Computed values

Calculations on a layer of atomic O on the Ru/Si-terminated CsCl-type RuSi(110) surface (oxygen coverage 9.6 nm⁻²) with BEEF-vdW on rescaled rev-vdW-DF2 geometries (remark: the same calculation in rev-vdW-DF2 missed its lab check on pure metals; the layer reconstructs the surface, and other reconstructions may be lower; metastable, as a structure with another adatom moved lies lower) yield a ⟨E_ads⟩ per O, reference H2O(g) − H2(g), negative if exothermic of -0.14 eV.